Computed values

| crystal | symmetry | system | method | result |
|---|---|---|---|---|
| InB2As3 | Fmm2 | - | r2SCAN+rVV10 | mean atomic volume 21.4 Å³/atom |
| Ga8P3As5 | P2 | -0.75% uniaxial strain along [100] | PBEsol | hole effective mass (harmonic mean over directions) 0.135 m0; strain energy per atom 0.524 meV per atom; σ (uniaxial, tension positive) -0.929 GPa |